According to r2SCAN+rVV10, the (103) surface plane of La2O2Te in I4/mmm, No. 139 has a surface energy of 0.84 J m-2. According to r2SCAN, the (210) surface plane of OsAcGe3 in Pm-3n, No. 223 (remark: perhaps lowered by a distortion) has a surface energy of 0.97 J m-2. According to r2SCAN, the (010) surface plane of Ti5Ba6OS15 in C222_1, No. 20 has a surface energy of 0.45 J m-2. According to r2SCAN, the (221) surface of MgPd2Al in Fm-3m has a surface energy of 1.42 J m-2. At the r2SCAN+rVV10 level, the (210) surface plane of InRu2Pa in Fm-3m, No. 225 (remark: perhaps lowered by a distortion) shows a surface energy of 1.54 J m-2. At the r2SCAN level, the (011) surface plane of GaRa3N3 in Pnma, No. 62 shows a surface energy of 0.29 J m-2. At the r2SCAN level, the (112) surface of Sc2Os in Pnma shows a surface energy of 1.41 J m-2. According to r2SCAN+rVV10, the (10-10) surface plane of Zn2GeTe4 in P-3m1, No. 164 (remark: perhaps lowered by a distortion) has a surface energy of 0.20 J m-2.